Calculated properties

Hg1 Mg1 O6 Zn4 in C2
functional: DFT (r2SCAN)
remark: doubtful: the cell and its end members may not have kept one structure
energy of mixing from Mg5HgO6 and Zn5HgO6 in the C2/m structure: -0.313 meV/atom